orthorhombic GdNiGe (No. 62)
functional: r2SCAN
largest site-resolved magnetic moment: 7.07 μ_B
magnetic polarization J: 0.00 T
absolute spin polarisation at the Fermi level: 0.0 %
lowest energy among non-FM spin configurations, referenced to FM: -6 meV per magnetic atom

NiCdSb2 (P-3m1), no spin
functional: r2SCAN
shear modulus: 28 GPa
elastic modulus: 75 GPa